First-principles data

Within r2SCAN+rVV10, ScAsF8 (space group #2) is found to have a mass per unit volume of 3.40 g cm⁻³, an energy relative to competing phases of -24 meV atom⁻¹ and a crystal binding energy relative to isolated atoms of 4.52 eV/atom. Within r2SCAN+rVV10, Bi3Cr2 (space group #164) is found to have a formation energy per atom of 0.04 eV/atom.